- monoclinic ZrO2 (space group P21/c), Cl on O's site next to Mg on Zr's site, charge -2, spin 1/2, on the O site with 3 Zr at a mean 2.09 Å, about C1 symmetry, nucleus: Zr with 7 O at 2.03 to 2.28 Å, 3.98 Å from the atom with the most spin: hybrid DFT (HSE06) site spin magnetisation (Voronoi-cell integration) 0.023 electrons, s contribution to the site's PAW-sphere spin magnetisation 0.002 electrons, Nd↑ − Nd↓ in the atom's PAW sphere 0.018 electrons
- GeSe2 glass, reaction Se-Se + H2 → Se-H + H-Se of one molecule with one Se-Se bond, single bond picked as typical, 2.35 Å, attacked Se with Se/Ge neighbour counts 1/1, leaving Se with Se/Ge counts 1/1, angle 94° to the bond: PBE0-D3(BJ) on r2SCAN+rVV10 geometries (remark: not checked against measurements; a learned potential made the glass) pre-reactive complex energy relative to the separated reactants (free molecule and empty glass) -0.16 eV
- SiH4* → SiH3* + H* on the Si-terminated tetragonal MoSi2(112) surface with 1.8 C6H6/nm² preadsorbed, A = 1.65 nm²: rev-vdW-DF2 (remark: not checked against measurements; an adsorbed state may be short-lived) reaction energy with each species adsorbed separately -0.65 eV
- Ni(CH2CHCH2)Cp adsorbed on Ni/Si-terminated NiSi(111) precovered with 1.9 (Cp) per nm², A = 1.54 nm²: RPBE//rev-vdW-DF2 (remark: the same calculation in rev-vdW-DF2 missed its lab check on clean surfaces; the clean surface's cell may differ in width) weakening of adsorption relative to the clean surface (positive if weaker) 0.36 eV
- Ta(110) (clean surface), ordered monolayer of C6H6O (R-OH → RO* + ½ H2, R = phenyl), grafting density 3.72 molecules/nm², 2 per simulation cell: BEEF-vdW on rev-vdW-DF2 geometries (remark: not checked against measurements; a ring has leant over, and binds through its carbons) monolayer formation energy per molecule from the uncoated substrate and the vapor (negative values favorable) -2.16 eV
- a-In-Zn-O (cation ratio In:Zn = 1:5), In atom (bonded to 4 O; 3.19 Å from the defect) at interstitial H (charge -1; as H on metal; nearest metals In at 1.8 Å, Zn at 2.7 Å, In at 2.8 Å, Zn at 2.9 Å and Zn at 2.9 Å): HSE06 on r2SCAN geometries (remark: such values missed their lab check, which had only other elements; a learned potential made the glass; usually not the lowest form at this charge; includes a lasting rearrangement of the glass) ¹¹⁵In quadrupolar coupling constant C_Q -177 MHz
- O vacancy near the interface of nitrided SiO2 on 4H-SiC(11-20), 2.6 Å from interface 1 in a-SiO2, coordinated by 2 Si: hybrid DFT (HSE06) (remark: one site in one model; a metastable level; its rebonding leaves an atom further out short of a bond; not converged with the cell's size; a charge may be bound only by the small cell; this method missed its lab check) Fermi level above the 4H-SiC VBM at which charge states +2 and +1 have equal formation energy 0.91 eV, ε(+2/+1) relative to the conduction band minimum of 4H-SiC, measured downward 2.23 eV, (+2/+1) charge transition level above the VBM of amorphous SiO2 3.46 eV, thermodynamic transition level (+2/+1), energy below the conduction band minimum of amorphous SiO2 4.02 eV
- V,N-codoped polar orthorhombic ZrO2 (Pca2₁) with V on 6.25% of cation sites and N on 3.12% of anion sites, σ = 0, single SQS configuration, Zr30V2O62N2: DFT-PBEsol (remark: not checked against measurements) a lattice parameter 5.269 angstrom, b-axis lattice parameter 5.033 angstrom, lattice constant c 5.060 angstrom
- the reaction Zr(CH3O)(MeCp)(CH3)* → Zr(MeCp)(CH3)* + CH3O* on Al-terminated D023-ZrAl3(110): rev-vdW-DF2 (remark: this method missed its lab check) activation barrier relative to the adsorbed reactant 0.74 eV
- aqueous SiF3-OSiH3 + OH⁻ reaction (Si–O cleavage, SiO2 cluster model), with 1 more explicit water and 1 M etchant, adduct-forming associative path: ωB97M-V/C-PCM//B3LYP-D4 (remark: this method missed its lab check; with so few waters the barrier may be far off) ΔG‡(25 °C, largest rise from reactants or any earlier minimum) 84.7 kJ mol⁻¹, log10 of the pseudo-first-order Eyring rate constant per bond in s⁻¹ at 25 °C and 1 mol/L etchant -2.0
- a-In-Ga-O (cation ratio In:Ga = 1:2), O atom (bonded to 2 In and 1 Ga; 3.66 Å from the defect) at interstitial H (charge +1; as a hydroxyl; nearest metals Ga at 2.4 Å, Ga at 2.4 Å, Ga at 3.0 Å, Ga at 3.1 Å and In at 3.4 Å): DFT (r2SCAN) (remark: such values missed their lab check; a learned potential made the glass) ¹⁷O QCC (C_Q) 4.15 MHz, electric-field-gradient (EFG) asymmetry η 0.60
- amorphous multicomponent oxide with In, Ga and Zn cations in a mole ratio of 5:1:6, Zn atom (bonded to 4 O; to 5 O without the defect; 3.71 Å from the defect) at an O vacancy (charge +2; the missing O was bonded to 4 Zn; nearest metals Zn at 2.0 Å, Zn at 2.1 Å, Zn at 2.1 Å, Zn at 2.3 Å and Ga at 3.3 Å): DFT (r2SCAN) (remark: not checked against measurements; a learned potential made the glass; without the cell's charged background, about 0.2 eV higher per unit of positive charge; with the core hole its sign may differ) initial-state ΔBE(Zn 1s) vs. the Zn mean in the defect-free film 0.27 eV, initial-state Zn 1s core-level binding energy shift relative to the same atom in the defect-free structure 0.23 eV